compound & space group & system & theory & remark & result \\
\hline
Hf5Al2C3 & R-3m & -1.2% uniaxial strain along [11-20] & GGA-PBE & - & total energy per atom referenced to zero strain 2.181 meV/atom; σ (uniaxial, tension positive) -3.655 GPa \\
YSc2InN4 & P4mm & -2.25% biaxial strain in the (001) plane & GGA-PBEsol & - & total energy per atom referenced to zero strain 14.10 meV/atom; mean biaxial stress (tension positive) -8.217 GPa \\
stannite Cu2HgGeS4 & I-42m & -1% biaxial strain in the (001) plane & GGA-PBEsol & - & total energy per atom referenced to zero strain 1.128 meV/atom; mean biaxial stress (tension positive) -0.854 GPa \\
ordered Ta0.25Nb0.75As0.25P0.75 & Pmm2 & +1.5% uniaxial strain along [100] & GGA-PBEsol & - & total energy per atom referenced to zero strain 2.722 meV/atom; σ (uniaxial, tension positive) 3.777 GPa \\
zinc aluminate spinel & Fd-3m & -0.8% biaxial strain in the (001) plane & PET-OMAD-S+D3(BJ) (machine-learned potential) & - & total energy per atom referenced to zero strain 1.059 meV/atom; mean biaxial stress (tension positive) -2.267 GPa \\
Nb6WC2N5 & P3m1 & +1% biaxial strain in the (0001) plane & LAK & doubtful: it includes the strain energy of another functional's geometry & total energy per atom referenced to zero strain -15.88 meV/atom \\
6H-zinc sulfide & - & -4.5% uniaxial strain along [0001], other dimensions held & GGA-PBE & - & total energy per atom referenced to zero strain 17.67 meV/atom; σ (uniaxial, tension positive) -6.363 GPa \\
TiNb2N3 & I4/mmm & -1% uniaxial strain along [110] & PET-OMat-S (machine-learned potential) & - & total energy per atom referenced to zero strain 1.808 meV/atom; σ (uniaxial, tension positive) -5.662 GPa \\
fluorite-type LuH2 & Fm-3m & +0.5% biaxial strain in the (111) plane & CHGNet 0.3.0 (machine-learned potential) & - & total energy per atom referenced to zero strain 0.191 meV/atom; mean biaxial stress (tension positive) 0.541 GPa \\
Hf3ZrO8 & Amm2 & +0.75% biaxial strain in the (001) plane & SevenNet-0+D3(BJ) (machine-learned potential) & - & total energy per atom referenced to zero strain 2.142 meV/atom; mean biaxial stress (tension positive) 4.079 GPa \\
ordered Ga0.5Al0.5N & P4/mmm & +1.6% biaxial strain in the (001) plane & LDA & - & total energy per atom referenced to zero strain 6.013 meV/atom; mean biaxial stress (tension positive) 6.655 GPa \\
ordered Ba0.5Sr0.5NbO3 & Fm-3m & +1% biaxial strain in the (001) plane & CHGNet 0.3.0 (machine-learned potential) & - & total energy per atom referenced to zero strain 2.093 meV/atom; mean biaxial stress (tension positive) 2.579 GPa \\